ordered GeS0.5Te0.5 [Pmc2_1, #26] / rVV10 / volume: 26.5 Å³ per atom